First-principles data

LiRhAl<sub>2</sub> in Fm-3m, no. 225, (331) facet by r²SCAN → work function 3.96 eV
Ba2Pd3 in Cmce, (010) surface by r²SCAN → work function 2.28 eV
Mg5RhPd5Pb in I-4m2, (100) surface by r²SCAN → work function 4.07 eV
Pd<sub>2</sub>Cu in I4/mmm, no. 139, (001) facet by r²SCAN → work function 5.07 eV
ThCoAlH<sub>2</sub> in P6<sub>3</sub>/mmc, no. 194, (10-12) facet by r²SCAN → work function 3.49 eV
Ta3Re2 in I4/mmm, (105) surface by GGA-PBEsol → work function 4.81 eV
Nb<sub>3</sub>MoBS<sub>4</sub> in I4/mcm, no. 140, (210) facet by r²SCAN → work function 5.46 eV
Zr<sub>2</sub>TaRe<sub>3</sub> in R-3m, no. 166, (01-15) facet by r²SCAN → work function 4.24 eV